bare Mo(110) slab, tetrakis(dimethylamido)hafnium adsorbed on a full inhibitor layer of (dimethylamino)trimethylsilane (bound by SiMe3(NMe2) → SiC5H14N* + ½ H2; 2.0 per nm²), less one molecule per cell,, in-plane cell area 1.54 nm² by r2SCAN+rVV10 -> shortest hafnium–molybdenum distance, from the molecule to the surface 2.94 Å, Δz of the precursor's Hf from the undisturbed layer's top heavy atom, positive above it -2.1 Å, net Bader charge on the adsorbed molecule -0.44 e